DFT results

Calculations on the H interstitial near the SiO2/Si(001) interface (model 2) (1.1 Å within the Si at interface 1, 2 Si bonding partners in the +1 state and 1 Si in the -1 state, E_F = VBM(Si), H2 molecule as reference) with HSE06 (remark: one site in one model; includes a wider rearrangement of the stack; not checked against measurements) yield an E^f (q = +1) of 0.03 eV and an E^f (q = 0) of 0.91 eV.
Calculations on an O atom (bonded to 2 In and 2 Zn; 2.95 Å from the defect) at interstitial H (charge -1; as a hydroxyl; nearest metals Ga at 2.3 Å, Zn at 2.5 Å, Zn at 3.0 Å, In at 3.2 Å and Zn at 3.4 Å) in amorphous In-Ga-Zn oxide (In:Ga:Zn = 1:3:2) with HSE06 on r²SCAN geometries (remark: such values missed their lab check; a learned potential made the glass; metals trap two of the electrons, and in HSE06 such forms are almost never as stable as charge +1) yield a ¹⁷O QCC (C_Q) of -1.74 MHz.
With DD-r²SCAN, we obtain for C at the O position (CO) in polar orthorhombic HfO2 (Pca21) (4-coordinate O site, mean O–Hf bond length 2.18 Å, spin-only moments 0 μB (charge +4) and 1 μB (charge +3), charge +3 in a higher-lying local minimum) (remark: it has rearranged away from the named sites) a transition level ε(+3/+4) measured from the VBM of 4.82 eV and a transition level ε(+3/+4) measured down from the CBM of 2.06 eV.
Calculations on a slab model of the orthorhombic Pbcn ZrO2 (110) surface (free-standing, 6 cation layers) (indices in the a, b, c = 5.0, 5.6, 5.2 Å setting, adsorbate-free, no symmetry breaking allowed) with r²SCAN+rVV10 (remark: not checked against measurements) yield a relative energy of the parent bulk polymorph, referenced to bulk monoclinic P21/c of 142.5 meV per cation.
With r²SCAN+rVV10, we obtain for a C atom (bonded to H and 2 C, and to Rh of the surface; one of 3 alike) of intact adsorbed Ru(EtCp)2 on clean (111) surface of rhodium (surface coverage 1.01 nm⁻²) (remark: partly dissociated, with a bond stretched by over 18%) a bonded C–H distance of 1.08 Å, a shortest C–C bond length of 1.43 Å, a maximum bond distance r_max(C–C) of 1.49 Å, an adsorbate–surface C–Rh bond length of 2.13 Å and a height above the topmost non-hydrogen atom of the adsorbate-free surface of 2.1 Å.
With r²SCAN+rVV10, we obtain for the reaction Ge-Ge + H2 → Ge-H + H-Ge of one molecule with one Ge-Ge bond in GeSe with an amorphous structure (transition state, at a typical 2.55 Å Ge–Ge bond, attacked Ge bonded to 2 Se and 2 Ge, leaving Ge to 3 Se and 1 Ge at 105°, 115° and 132° to the bond) (remark: a learned potential made the glass; other bonds change too; a higher saddle may lie on the way) a Bader atomic charge Q of the attacked germanium centre of 0.73 e, a QTAIM charge of the leaving Ge atom of 0.82 e, a Bader charge on the attacking H atom of the molecule of -0.15 e and a net atomic charge of the transferred H from Bader analysis of -0.02 e.
Calculations on the reaction H2O(g) → O(surface) + H2(g) on bare Ta(110) following oxygen adsorption, 9.8 × 10¹⁴ cm⁻² O added (simulation cell with a 0.92 nm² cross-section parallel to the surface) with RPBE//r²SCAN+rVV10 (remark: r2SCAN+rVV10 missed its lab check) yield a mean reaction energy between zero coverage and this coverage of -2.03 eV.
Calculations on an O atom (bonded to 2 Ga and 1 Zn at 1.79 to 1.98 Å) in amorphous gallium zinc oxide with an atomic Ga:Zn ratio of 2:1 (pristine structure from quench run 7) with HSE06 on r²SCAN geometries (remark: such values missed their lab check; a learned potential made the glass) yield a ¹⁷O QCC (C_Q) of 5.95 MHz.
Calculations on a C atom (bonded to H and 2 C; one of 2 alike) of intact adsorbed pyridine on bare Si(111), with adatoms and rest atoms (2×2) (coverage 0.65 per nm²) with r²SCAN on r²SCAN+rVV10 geometries (remark: the real surface's full reconstruction is left out) yield a Bader charge on C in the ground state of 0.02 e, a QTAIM charge of C in the presence of the core hole, including the hole's charge of -1.22 e and a number of electrons gained by the adsorbate on core-hole formation from Bader analysis, which overestimates the charge transfer of 0.39.
With r2SCAN, we obtain for Al on Ga's site next to P on N's site in wurtzite GaN (P63mc) (net spin 1 μB at charge +1 and 0 μB at charge 0) (remark: the pair isn't bound at some charges; one charge would lose its carrier to a band; depends on the cell's size) an offset ΔQ of the potential energy curve minima for charge states +1 and 0 of 0.74 amu^½ Å and a largest shift in atomic position between the relaxed +1 and 0 charge states of 0.04 Å.
With optB86b-vdW on r²SCAN geometries, we obtain for Ge migration by the vacancy mechanism in TaN (P-62m) (on Ta's site, paired with a vacancy of Ta) (remark: not checked against measurements; may not be converged with the cell's size; a structure wasn't relaxed in its final electronic state) a binding energy of the solute–vacancy pair (positive values mean binding) of -0.32 eV.
With BEEF-vdW on rescaled rev-vdW-DF2 geometries, we obtain for indiffusion of atomic chlorine at the cobalt/silicon-terminated CoSi(100) surface (areal density 1.3 Cl nm⁻², inward hop from the lowest-energy on-surface site to the lowest-energy site between 2.15 and 4.3 Å deep) (remark: not checked against measurements; a lower route may have been missed; the saddle leads to a state with a displaced host atom) an overall electronic energy barrier (w/o ZPVE) of 9.91 eV.
With RPBE//rev-vdW-DF2, we obtain for the decomposition of surface-bound N2O to surface-bound NO and N on Mo(110) with 10.7 coadsorbed CO per nm² (1.12 nm² of surface per periodic cell) (remark: the barrier may be too high, as the path starts above the reactants' lowest state; the clean surface's value is doubtful) a TS energy shift, covered minus clean surface, gas-referenced of 2.07 eV.
Calculations on the band of the O-H stretch of OH bonded to Si (one mode per cell) at the reacting site before the step Y-O-H* + HfCl4 → Y-O-HfCl3* + HCl (earlier: YCp3 binds at O-H and loses Cp as CpH, then H2O replaces the grafted group's Cp with OH, releasing CpH (twice)) on α-cristobalite SiO2(101) with a single-silanol density of 4.9 nm⁻² (cell covering 1.6 square nanometres) with r²SCAN+rVV10 (remark: such values missed their lab check in r2SCAN+rVV10; one OH had gained or lost an atom beforehand, which the equation doesn't show; noisy force constants) yield a harm. freq. of 3796 1/cm, a 0→1 transition wavenumber (Morse oscillator estimate) of 3609 1/cm and a harmonic wavenumber ν̃ of the deuterated analogue (D instead of H) of 2764 1/cm.
With HSE06, we obtain for Au at the Si position (AuSi) in hafnon (HfSiO4) (remark: spin-orbit coupling matters here, and is left out; less sure for a partly filled d or f shell; the host's gap may be too narrow) a transition level ε(0/+1) measured from the VBM of 1.18 eV, a transition level ε(0/+1) measured down from the CBM of 6.07 eV, a transition level ε(−1/0) measured from the VBM of 2.05 eV, a transition level ε(−1/0) measured down from the CBM of 5.20 eV, a transition level ε(−2/−1) measured from the VBM of 3.72 eV and a transition level ε(−2/−1) measured down from the CBM of 3.53 eV.
With r²SCAN with HSE06 band edges, we obtain for interstitial B in GaAl3P4 (P-43m) (an ordered alloy) (remark: a lower state may be missing; a charge may not be stable) a transition level ε(0/+1) measured from the VBM of 1.70 eV, a transition level ε(0/+1) measured down from the CBM of 0.61 eV, a transition level ε(−1/0) measured from the VBM of 1.91 eV and a transition level ε(−1/0) measured down from the CBM of 0.40 eV.